Crystal  System  Functional  Remark  Result
Ge–Si bond oxidation in GeH3-SiH3 (SiGe cluster model) by aqueous H2O2  reactants plus 3 explicit H2O, etchant conc. 1 M, multistep oxidative route  PBE0-D3(BJ)/SMD//B3LYP-D4  this method missed its lab check; ωB97M-V's barriers for Ge and SiGe are far above those from measured etch rates  effective activation Gibbs energy at 25 °C (maximum rise above the lowest preceding minimum, reactants included) 121.7 kJ/mol; log10(k_Eyring/s⁻¹) per bond at 25 °C with 1 mol/L etchant -8.5
Ga–N bond oxidation in Ga(OH)2(H2O)-NH2 (GaN cluster model) by aqueous H2O2  reactants plus 3 explicit H2O, etchant conc. 1 M, multistep oxidative route  r²SCAN-D4/SMD//B3LYP-D4  this method missed its lab check; the metal has fewer neighbors than in many solids, so may react far more easily than its film; the metal may hold too few waters; ωB97M-V's barriers on metals are below measured ones  effective activation Gibbs energy at 25 °C (maximum rise above the lowest preceding minimum, reactants included) 106.7 kJ/mol; log10(k_Eyring/s⁻¹) per bond at 25 °C with 1 mol/L etchant -5.9
aqueous Si(OH)2F-OSiH3 + HCl reaction (Si–O cleavage, SiO2 cluster model)  microsolvated by 3 additional H2O, c(preassociated etchant) = 1 mol/L, competing associative path, not the lowest path found  ωB97M-V/C-PCM//B3LYP-D4  this method missed its lab check  effective activation Gibbs energy at 25 °C (maximum rise above the lowest preceding minimum, reactants included) 88.3 kJ/mol
the aqueous oxidation of the Si-Ge bond of Si(GeH3)(OH)2-GeH3 (a cluster model of SiGe) by peracetic acid with HF  3 further explicit waters, etchant at 1 mol/L, its parts already together, multistep oxidation  PBE0-D3(BJ)/SMD//B3LYP-D4  this method missed its lab check; ωB97M-V's barriers for Ge and SiGe are far above those from measured etch rates  effective activation Gibbs energy at 25 °C (maximum rise above the lowest preceding minimum, reactants included) 69.9 kJ/mol; base-10 logarithm of the per-bond Eyring rate in s⁻¹ at 25 °C and a pre-associated etchant concentration of 1 mol L⁻¹ 0.5